First-principles data

With Boltzmann equation in r2SCAN, with Si's mass set to 47.9, we obtain for Al₄SiO₈ (C2/m) (temperature: 300, mass of: Si, mass: 47.9) a share of κ_lat due to interband phonon tunnelling at 300 K (r2SCAN, Boltzmann equation, mass substitution on one element) of 2.00 %, a Γ_4ph/Γ_total of heat-carrying phonons at 300 K (r2SCAN, BTE, mass of one element changed) of 3.0 %, a mean free path above which phonons carry half of the heat at 300 K (Boltzmann transport equation, r²SCAN, altered mass for one element) of 46.4 nm, a κL along a at 300 K (BTE, r2SCAN, one element's mass modified) of 14.98 W/m·K, a κL along b at 300 K (r2SCAN, phonon BTE, modified mass for one element) of 36.51 W/m·K and a κL along c at 300 K (r2SCAN BTE, mass of one atomic species changed) of 20.27 W/m·K.
With r2SCAN+DMFT at 600 K with J = 1.1 eV and a fixed double counting, paramagnetic, with an assumed rate for phonons, we obtain for Zr₂Mn₃Ni (R-3m) (j: 1.1, double counting: fixed, bands: r2scan, kelvin: 600) a paramagnetic-state electrical resistivity at 600 K from dynamical mean-field theory of 135 uOhm cm and a paramagnetic-state thermoelectric power at 600 K from dynamical mean-field theory of -1 μV/K.
With r2SCAN, we obtain for PbTi(BO₃)₂ (R-3) a volume of 11.4 Å^3/atom.
With r2SCAN+rVV10, we obtain for a Ba₂ZnSe₃(1 0 1) slab (Pnma) a surface formation energy of 0.61 J/m^2.